Q: What does r2SCAN+rVV10 give for substitutional As on the Se site (As$_\text{Se}$) (site 1 of 3) in ZrSn$_{3}$Se$_{8}$ (space group P2/m) (1 of 16 replaced) (remark: doubtful: it includes the strain energy of another functional's geometry)?
A: The ΔE$_{sub}$ is 2.34 eV.

Q: What does DFT (r2SCAN) give for Pt_Ru in Ba2LaRuO6 (space group R-3) (substituted fraction x = 1/4) (remark: not the ground state)?
A: The ΔE$_{sub}$ is 2.34 eV.

Task: estimate the PET-OMat-S+D3(BJ) (machine-learned potential) result for substitutional Cl on the S site (Cl$_\text{S}$) (site 2 of 5) in Hf$_{2}$Sn$_{2}$S$_{5}$Se$_{3}$ (space group Pm) (1 of 10 replaced).
Answer: ΔE$_{sub}$ -0.35 eV

Task: estimate the DFT (r2SCAN) result for substitutional Zr on the Hf site (Zr$_\text{Hf}$) (site 1 of 3) in Hf$_{5}$Rh$_{4}$Zn (space group P4/mmm) (1 of 20 replaced).
Answer: ΔE$_{sub}$ 0.17 eV

Task: estimate the DFT (r2SCAN) result for Pb substituting for Ti in Ti6Al2O (space group Fm-3m) (1 in 24).
Answer: ΔE$_{sub}$ 2.84 eV

Task: estimate the hybrid DFT (HSE06) result for F substituting for O (next to 2 Pt and 1 Ti) in TiPtO4 (space group I41md) (1 in 24) (remark: doubtful: it includes the strain energy of another functional's geometry).
Answer: ΔE$_{sub}$ 0.31 eV

Task: estimate the hybrid DFT (HSE06) result for substitutional Sc on the Ti site (Sc$_\text{Ti}$) in ordered inverse spinel Zn$_{2}$TiO$_{4}$ (1 of 4 replaced) (remark: doubtful: it includes the strain energy of another functional's geometry).
Answer: ΔE$_{sub}$ 2.22 eV

Q: What does DFT (PBEsol) give for substitutional Ga on the Si site (Ga$_\text{Si}$) in BeHfSi (space group P6$_{3}$/mmc) (1 of 24 replaced) (remark: doubtful)?
A: The ΔE$_{sub}$ is 0.55 eV.

Q: What does SG4 give for Hf substituting for Y in YCu2Al3 (space group P6/mmm) (1 in 6) (remark: doubtful: it includes the strain energy of another functional's geometry)?
A: The ΔE$_{sub}$ is 1.37 eV.

Task: estimate the SevenNet-l3i5 (machine-learned potential) result for substitutional Br on the Cl site (Br$_\text{Cl}$) (1-fold site) in K$_{2}$NbCl$_{6}$ (space group P4/mnc) (1 of 24 replaced).
Answer: ΔE$_{sub}$ 0.38 eV

Task: estimate the DFT (r2SCAN) result for substitutional Mn on the Co site (Mn$_\text{Co}$) in U$_{2}$Co$_{2}$Al (space group P4/mbm) (1 of 12 replaced).
Answer: ΔE$_{sub}$ 0.31 eV

Task: estimate the DFT (PBEsol) result for substitutional Zr on the Sc site (Zr$_\text{Sc}$) in MgScCrS$_{4}$ (space group Imma) (1 of 4 replaced).
Answer: ΔE$_{sub}$ 1.03 eV